DFT results

O2Si [Pna21], uniaxial [001] strain of +3% by Tersoff (force field) => E_strain 4.189 meV atom⁻¹, uniaxial stress σ (positive in tension) 2.927 GPa
MoS2Se2W [P3m1], +1.5% (0001) biaxial strain by optB86b-vdW (remark: doubtful: it includes the strain energy of another functional's geometry) => E_strain 0.280 meV atom⁻¹
GeO4Si [P21/c], uniaxial [100] strain of +0.5% by rigid-ion Morse (force field) => E_strain 0.285 meV atom⁻¹, uniaxial stress σ (positive in tension) 1.814 GPa
Cd3HgSTe3 [Pm], +1% (100) biaxial strain by r²SCAN => E_strain 1.372 meV atom⁻¹, mean in-plane normal stress in the tension-positive convention 0.713 GPa
CMoTi [I-4m2], -0.5% (001) biaxial strain by PET-OMat-S (machine-learned potential) => E_strain 0.916 meV atom⁻¹, mean in-plane normal stress in the tension-positive convention -2.220 GPa
Ba3O9SnTi2 [Cmm2], uniaxial ε_[010] = +2.4%, ε_⊥ = 0 by RPBE => E_strain 6.397 meV atom⁻¹, uniaxial stress σ (positive in tension) 5.721 GPa
AgFe3Ni2Pt6 [C2/m], -1.2% (010) biaxial strain by EAM (force field) => E_strain 3.509 meV atom⁻¹, mean in-plane normal stress in the tension-positive convention -3.508 GPa
PSe [P-3m1], uniaxial [11-20] strain of +0.75% by PET-OMat-S+D3(BJ) (machine-learned potential) => E_strain 0.167 meV atom⁻¹, uniaxial stress σ (positive in tension) 0.403 GPa
Co2Ge [Pnma], -2% (010) biaxial strain by GGA-PBEsol (remark: doubtful) => E_strain 10.19 meV atom⁻¹
CdO6Zn5 [Cm], +1.2% (100) biaxial strain by DFT-LDA (remark: doubtful) => E_strain 2.215 meV atom⁻¹
Mo2S2SeTe [P3m1], -1% (0001) biaxial strain by DFT-LDA => E_strain 3.077 meV atom⁻¹, mean in-plane normal stress in the tension-positive convention -2.525 GPa
Cu2LiNaSe2 [Immm], -2% (001) biaxial strain by PET-OMat-S+D3(BJ) (machine-learned potential) => E_strain 2.079 meV atom⁻¹, mean in-plane normal stress in the tension-positive convention -0.710 GPa
CuNiZn2 [Pmmm], (010) biaxial strain, ε_∥ = +2.4%, ε_⊥ = 0 by PET-OMat-S (machine-learned potential) => E_strain 11.08 meV atom⁻¹, mean in-plane normal stress in the tension-positive convention 5.661 GPa
Ge6Se7Sn2Te [Pm], -1.5% (001) biaxial strain by MACE-MPA-0 (machine-learned potential) => E_strain 1.643 meV atom⁻¹, mean in-plane normal stress in the tension-positive convention -0.670 GPa
2H-GaP, (10-10) biaxial strain, ε_∥ = +2%, ε_⊥ = 0 by DFT-LDA => E_strain 10.48 meV atom⁻¹, mean in-plane normal stress in the tension-positive convention 4.103 GPa
Dy2IrNi [Fm-3m], uniaxial [001] strain of +1% by PET-OMat-S (machine-learned potential) => E_strain 0.660 meV atom⁻¹, uniaxial stress σ (positive in tension) 1.072 GPa
CdHg2S3 [Cm], -1% (100) biaxial strain by PBEsol+D3(BJ) => E_strain 1.420 meV atom⁻¹, mean in-plane normal stress in the tension-positive convention -0.934 GPa
vacancy-ordered double perovskite Cs2HfI6, +3% (110) biaxial strain by PET-OMAD-S (machine-learned potential) => E_strain 4.728 meV atom⁻¹, mean in-plane normal stress in the tension-positive convention 0.536 GPa
anti-K2NiF4-type Ca4OSb2, -3% (001) biaxial strain by GGA-PBEsol => E_strain 19.04 meV atom⁻¹, mean in-plane normal stress in the tension-positive convention -4.261 GPa
Br3Cl3Ru2 [Pm], -0.5% (001) biaxial strain by PBE+D3(BJ) => E_strain 0.122 meV atom⁻¹, mean in-plane normal stress in the tension-positive convention -0.306 GPa
O6Sn2TiZr [Amm2], +0.75% (001) biaxial strain by SevenNet-0 (machine-learned potential) => E_strain 0.985 meV atom⁻¹, mean in-plane normal stress in the tension-positive convention 1.461 GPa
Sc3InN4 [R-3m], -0.8% biaxial strain in the (0001) plane by PET-MAD-S 1.6 (machine-learned potential) => E_strain 2.188 meV atom⁻¹, mean in-plane normal stress in the tension-positive convention -3.842 GPa
P2W [C2/m], +0.5% (010) biaxial strain by SevenNet-0 (machine-learned potential) => E_strain 0.544 meV atom⁻¹, mean in-plane normal stress in the tension-positive convention 1.096 GPa
FeNi2 [Cmmm], +1.5% biaxial strain in the (100) plane by PET-OMat-S (machine-learned potential) => E_strain 3.075 meV atom⁻¹, mean in-plane normal stress in the tension-positive convention 2.842 GPa
anti-Ruddlesden-Popper Ba4OSb2 [I4/mmm], uniaxial [110] strain of -1.5% by GGA-PBE => E_strain 1.618 meV atom⁻¹, uniaxial stress σ (positive in tension) -0.907 GPa
HFeSe2 [Pnnm], +2.4% biaxial strain in the (001) plane, other dimensions held by PET-OMat-S (machine-learned potential) => E_strain 11.32 meV atom⁻¹, mean in-plane normal stress in the tension-positive convention 4.759 GPa
GeSi [R-3m], uniaxial [11-20] strain of +2% by GFN1-xTB (tight binding) => E_strain 3.020 meV atom⁻¹, uniaxial stress σ (positive in tension) 2.047 GPa
Co2FeMnNi4 [Pmm2], uniaxial [001] strain of +3.6% by MEAM (force field) => E_strain 7.268 meV atom⁻¹, uniaxial stress σ (positive in tension) 5.836 GPa
Al2BiLaO6 [I-42m], uniaxial ε_[001] = -1.5%, ε_⊥ = 0 by GGA-PBEsol => E_strain 2.864 meV atom⁻¹, uniaxial stress σ (positive in tension) -5.303 GPa
Cl12Cs4HfSn [R-3m], -3% (10-10) biaxial strain by DFT-LDA => E_strain 7.036 meV atom⁻¹, mean in-plane normal stress in the tension-positive convention -1.474 GPa
Ga4AlAs5 [I-4], -2.4% biaxial strain in the (001) plane by PET-OMat-S (machine-learned potential) => E_strain 9.377 meV atom⁻¹, mean in-plane normal stress in the tension-positive convention -2.679 GPa
HfZr4O10 [I4/m], +0.5% biaxial strain in the (100) plane by GGA-PBE => E_strain 0.775 meV atom⁻¹, mean in-plane normal stress in the tension-positive convention 2.303 GPa